Calculated properties

At the PBEsol on HSE06 geometries level, the complex formed by lithium on the gallium site and iron on the gallium site (LiGa–FeGa) in β-Ga2O3 (C2/m) (charge 0, spin 5/2, on the Ga site with 4 O at a mean 1.84 Å and the Ga site with 6 O at a mean 2.00 Å, about C1 symmetry, nucleus: Ga with 6 O at 1.92 to 2.09 Å, 5.61 Å from the atom with the most spin) (remark: not a gapped ground state in this method) shows a ⁶⁹Ga quadrupolar coupling constant C_Q of 10.8 MHz and a net spin within the atom's Voronoi cell of -0.005 electrons.
According to r2SCAN on HSE06 geometries, the complex formed by manganese on the gallium site and germanium on the gallium site (MnGa–GeGa) in GaN (charge +1, spin 2, about C1 symmetry, nucleus: Ga with 4 N at 1.93 to 1.97 Å, 3.18 Å from the atom with the most spin) has a ⁶⁹Ga quadrupolar coupling constant C_Q of 7.38 MHz and a net spin within the atom's Voronoi cell of 0.011 electrons.